First-principles data

Crystal & Space group & System & Method & Theoretical band gap [eV] \\
\hline
Mg2AsN3 & No. 36 & - & GW (G0W0@r2SCAN) & 4.58 \\
lanthanum yttrium oxide & No. 148 & - & DD-RSH-CAM & 6.71 \\
Mg2CdZnTe4 & Pmm2 & - & vdW-DF3-opt1 & 1.43 \\
Cs6OTe2 & No. 164 & - & LDA & 1.50 \\
SnGe3Se3Te & No. 6 & - & PBEsol & 0.52 \\
InAl3Sb4 & Amm2 & - & HSE06 & 1.46 \\
CsRbAl2S4 & No. 5 & uniaxial strain ε = -1% along [010] & mBJ & 5.19 \\
Zn4SSe3 & No. 156 & (0001) in-plane biaxial strain of -1.5%, no out-of-plane cell relaxation & r²SCAN & 2.04 \\
ZrNbN2 & No. 123 & - & LAK & 0.00 \\
BaMnWO6 & No. 149 & uniaxial strain ε = +2% along [11-20] & GW (G0W0@r2SCAN) & 3.60 \\
Ge2P2Te5 & No. 164 & in the unit cell of Ge2As2Te5 & MGGAC & 0.24 \\
TaNbPt2Zn8 & No. 12 & - & HSE06 & 0.00 \\
Al2Ir & No. 47 & in the unit cell of Al2Cu & PBEsol & 0.00 \\
Hf3MoN4 & No. 139 & - & HSE12s & 0.00 \\
InAl3SbAs3 & No. 156 & (10-10) in-plane biaxial strain of -1.5% & DD-RSH-CAM & 1.17 \\
Hf2As & No. 139 & - & HSE06 & 0.00 \\